Computed values

r²SCAN+D3(BJ) run on zincblende AlP (space group F-43m), neutral P vacancy (VP), 54-atom host supercell (remark: doubtful) finished: total spin magnetic moment of the cell = 1 μ_B
DFT (LDA) run on InAlO3 (space group R3m) (remark: doubtful: it includes the strain energy of another functional's geometry) finished: formation energy from the elements = -2.55 eV per atom
DFT-PBEsol run on NbAs (space group I41md) finished: lattice constant a = 3.440 Å, unit-cell parameter c = 11.59 Å; vs experiment: a = 3.452, c = 11.68 Å (NbAs type)
DFT-PBE run on ilmenite-type CdSnO3(0001) surface, 10.0 Å thick finished: calculated E_gap = 1.73 eV; vs experiment: bulk CdSnO3 (ilmenite, R-3): band gap 3.07 eV
DFT-PBE run on KLiBi2O6 (space group R3), neutral Li antisite on the Bi site (LiBi) (site 2 of 2), relative to the pure elements, supercell of 30 atoms (remark: doubtful: it includes the strain energy of another functional's geometry) finished: energy of formation = -1.25 eV
DFT-PBEsol run on Si (space group I41/amd), neutral F interstitial defect (F_i), (001) biaxial strain ε = -0.8%, 32-atom cell, relative to the pure elements finished: energy of formation = -1.52 eV
LAK run on Al4InAs3Sb2 (space group Cm) (remark: doubtful: it includes the strain energy of another functional's geometry) finished: mixing enthalpy with respect to Cm In5As3Sb2 and Cm Al5As3Sb2 = 7.807 meV atom⁻¹
DFT-PBEsol run on Bi2O2S(100) surface (space group I4/mmm), 7.6 Å thick finished: ⟨dNN⟩ = 2.285 Å, vertical distance between the film's topmost and bottommost nuclei = 6.107 Å, separation of the closest pair of atoms = 2.096 Å
DFT-PBEsol run on CoPd (space group P-6m2), (11-20) surface, 7.9 Å film finished: surface formation energy = 2.09 J/m²
DFT-PBEsol run on Ge3SSeTe(11-20) surface (space group P3m1), 5.9 Å thick finished: surface formation energy = 0.42 J/m²
DFT-PBE run on WGe(001) surface (space group P213), 5.0 Å thick finished: ⟨dNN⟩ = 2.534 Å, vertical distance between the film's topmost and bottommost nuclei = 3.297 Å, separation of the closest pair of atoms = 2.482 Å
DFT-PBEsol run on Rb2Ag8Te3Se3 (space group Pmm2) finished: mean density of states in a window of roughly ±0.4 eV centred on EF = 0.350 states/eV per atom
PET-OMat-S (machine-learned potential) run on C40 VSi2(0001) surface, 8.5 Å thick finished: surface formation energy = 1.98 J/m²
r²SCAN+SOC run on Sc4IrCuZn2 (space group R-3m), Ca substituting for Sc (next to 1 Cu, 3 Ir and 4 Zn), 1 in 16 (remark: doubtful: the average over energy may be far from the value at the Fermi level itself, and can even change the other way) finished: mean density of states in a window of roughly ±0.4 eV centred on EF = 0.574 states/eV per atom
DFT-PBEsol run on MgZnO2 (space group Pmn21), Ag substituting for Zn, under +1% of biaxial strain in the (001) plane ({100} on the underlying tetragonal axes), 1 in 8 finished: total spin magnetic moment of the cell = 0.999 μ_B, highest spin moment of any atom = 0.300 μ_B
DFT-PBE run on OsCoSb4(110) surface (space group P2/m), 5.6 Å thick (remark: doubtful: it includes the strain energy of another functional's geometry) finished: surface formation energy = 0.60 J/m²